Calculated properties

Calculations on the In-N hydrolysis step in acidic wet etching of InN (modeled by the In(OH)2(H2O)-NHIn(OH)2(H2O) cluster) with aqueous H3O⁺ (hydrolysis reaction, 3 additional explicit waters, etchant concentration 1 mol/L) with ωB97M-V/SMD//B3LYP-D4 (remark: this method missed its lab check; includes the metal's uptake of water; the metal may hold too few waters; forms with a further bridge, which can be much lower, were left out) yield a relative electronic energy of the pre-reactive complex (separated reactants set to zero) of -156.0 kJ/mol, an electronic energy of the transition state relative to the separated reactants (In-N breaks and 2 H transfers) of -78.9 kJ/mol and an electronic energy ΔE of the product complex referenced to the free reactants of -149.1 kJ/mol.
With ωB97X-D3(BJ), we obtain for gaseous Ta(NtBu)Br3⁺ (doublet, cation of: tribromo(tert-butylimido)tantalum) a ZPE correction of 3.499 eV.
With DFT-r2SCAN, we obtain for an O atom (bonded to 3 In and 1 Zn; 3.10 Å from the defect) at an O vacancy holding one H (charge -1; as H on metal; the missing O was bonded to 1 In, 1 Ga and 2 Zn; nearest metals Zn at 1.6 Å, In at 2.0 Å, In at 2.2 Å, Zn at 2.3 Å and Ga at 3.0 Å) in amorphous phase of In-Ga-Zn-O with 4:2:3 cation stoichiometry (remark: not checked against measurements; a learned potential made the glass; it may ionize in a larger cell; metals trap two of the electrons, and in HSE06 such forms are almost never as stable as charge +1; without the cell's charged background, about 0.2 eV higher per unit of positive charge; with the core hole its sign may differ) an initial-state oxygen 1s core-electron binding energy minus its mean value in the film without defects of -0.04 eV and an initial-state contribution to the O 1s binding energy shift, referenced to the same atom with no defect present of -0.19 eV.
With DFT-PBEsol, we obtain for tetragonal (P42/nmc) HfO2 with Lu on 6.25% of the cation sites and Ta on 6.25% of the cation sites (stress-free, one quasi-random Hf28Lu2Ta2O64 cell) (remark: not checked against measurements; the tetragonal cell is distorted, and is tetragonal only on average) a short lattice constant of the pseudocubic cell of 5.059 Å, a second-longest pseudocubic lattice parameter of 5.064 Å and a longest pseudocubic lattice parameter of 5.175 Å.